DFT results

Sr4Ca4Mg3Ag (P1), pressurized to 4 GPa | vdW-DF-C09 (remark: doubtful: the cells may differ in a second way, such as a distortion that only some of them made, so their differences needn't come from the stated change) | average DOS within approximately ±0.4 eV of the Fermi level 0.919 states/eV per atom
ordered In0.875Al0.125P (Pmm2) | DFT-PBEsol (remark: doubtful: the cells may differ in a second way, such as a distortion that only some of them made, so their differences needn't come from the stated change) | average DOS within approximately ±0.4 eV of the Fermi level 0.336 states/eV per atom